{"compound": "Bi2Te3-type indium(III) telluride", "method": "r2SCAN+rVV10", "total DOS at the Fermi energy calculated with SOC [per eV per atom]": 0.24}
{"compound": "Ta3AlC2 MAX phase", "method": "r²SCAN", "total DOS at the Fermi energy calculated with SOC [per eV per atom]": 0.06, "E_coh with spin-orbit coupling [eV/atom]": 7.54}
{"compound": "TiTe4", "space_group": "P4/mcc", "method": "r2SCAN+rVV10", "total DOS at the Fermi energy calculated with SOC [per eV per atom]": 0.30}
{"compound": "CoFeTe4", "space_group": "P2/m, No. 10", "method": "r2SCAN+rVV10", "total DOS at the Fermi energy calculated with SOC [per eV per atom]": 0.38}
{"compound": "Hf2InN", "space_group": "P63/mmc, No. 194", "method": "r²SCAN", "total DOS at the Fermi energy calculated with SOC [per eV per atom]": 0.36}
{"compound": "Hf2Te3", "space_group": "R-3, No. 148", "method": "r2SCAN+rVV10", "total DOS at the Fermi energy calculated with SOC [per eV per atom]": 0.37}
{"compound": "Pt2AsTe", "space_group": "R3m, No. 160", "method": "r2SCAN+rVV10", "total DOS at the Fermi energy calculated with SOC [per eV per atom]": 0.38}
{"compound": "YbAgSi", "space_group": "P-62m", "method": "r²SCAN", "total DOS at the Fermi energy calculated with SOC [per eV per atom]": 2.17}
{"compound": "MnPt2Te6", "space_group": "C2/m, No. 12", "method": "r2SCAN+rVV10", "total DOS at the Fermi energy calculated with SOC [per eV per atom]": 0.34}
{"compound": "Sr4Pt", "space_group": "Cmce, No. 64", "method": "r2SCAN+rVV10", "total DOS at the Fermi energy calculated with SOC [per eV per atom]": 0.65}
{"compound": "6H-perovskite Ba3FeIr2O9", "method": "r²SCAN", "total DOS at the Fermi energy calculated with SOC [per eV per atom]": 0.31}
{"compound": "Sr2NiPt", "space_group": "R3m", "method": "r2SCAN+rVV10", "total DOS at the Fermi energy calculated with SOC [per eV per atom]": 0.38}
{"compound": "In3Te4", "space_group": "R-3m, No. 166", "method": "r2SCAN+rVV10", "total DOS at the Fermi energy calculated with SOC [per eV per atom]": 0.18}
{"compound": "Mn2TeSe3", "space_group": "Pm, No. 6", "method": "r2SCAN+rVV10", "total DOS at the Fermi energy calculated with SOC [per eV per atom]": 0.34}
{"compound": "Hf2Ni5P3", "space_group": "Cmc21, No. 36", "method": "r²SCAN", "total DOS at the Fermi energy calculated with SOC [per eV per atom]": 0.40, "E_coh with spin-orbit coupling [eV/atom]": 5.34}
{"compound": "bcc antimony", "method": "r2SCAN+rVV10", "total DOS at the Fermi energy calculated with SOC [per eV per atom]": 0.59}